Computed values

Ag<sub>2</sub>Au<sub>7</sub>Ga<sub>2</sub> in Immm, No. 71 by r²SCAN → elastic constant C<sub>44</sub> 24.0 GPa, elastic constant C<sub>55</sub> 31.1 GPa, elastic constant C<sub>66</sub> 41.5 GPa